First-principles data

CsLuHfO4 (P2/c) / DFT-r2SCAN / formation energy per atom -3.3 eV/atom
hollandite NaMn4O8 / r2SCAN+U / formation energy per atom -1.9 eV/atom
LuAuIn (F-43m) / DFT-r2SCAN / formation energy per atom -0.7 eV/atom
Ca2Pd3Ge (R-3m) / DFT-r2SCAN / formation energy per atom -0.8 eV/atom
ReOs (Pnma) / DFT-PBE / formation energy per atom -0.1 eV/atom
CuSnF6 (P-1) / DFT-PBE / formation energy per atom -2.1 eV/atom
CaIr2B2 (Fddd) / DFT-r2SCAN / formation energy per atom -0.8 eV/atom
MgScGaO4 (R3m) / DFT-r2SCAN / formation energy per atom -2.9 eV/atom